Computed values

CsCrF4 (P-62m) by r2SCAN => magnetic moment 0.17 μB/atom
Sm2NbVO8 (I-4) by PBEsol => magnetic moment 0.83 μB/atom
lead iron tantalum oxide (Pb2FeTaO6) (P4/mmm) by WC (remark: not the ground state) => magnetic moment 0.41 μB/atom
Mn-Rh-Cd compound MnRhCd2 (Fm-3m) by LDA (VWN) => magnetic moment 0.91 μB/atom